Simulation summary

- Ca4TeO3 [Pm-3m]: HSE06 (remark: doubtful: it includes the strain energy of another functional's geometry) mixing energy relative to CaO and CaTe in the Fm-3m structure 716.7 meV atom⁻¹